CuZn2GaSe4 (I-4)
functional: r2SCANh
calculated electronic band gap: 1.61 eV

VMnFeAl (#216)
functional: r2SCAN
calculated electronic band gap: 0.00 eV

Hf2Ta2O9 (#2)
functional: HSE06
calculated electronic band gap: 4.57 eV

Zr2Nb3Si4 (#14)
functional: r2SCAN
calculated electronic band gap: 0.00 eV

Na2LaBiS4 (#5)
functional: HSE06
calculated electronic band gap: 1.88 eV

marcasite iron(II) disulfide (#58)
functional: HSE06
calculated electronic band gap: 2.24 eV

HfIrSi (Pnma), no spin
functional: r2SCAN
calculated electronic band gap: 0.00 eV
experiment: HfIrSi (C37 (Co2Si type), Pnma): band gap = 0 eV (a metal, no gap)

Ce3Pt2Sn3 (#63)
functional: r2SCAN
calculated electronic band gap: 0.00 eV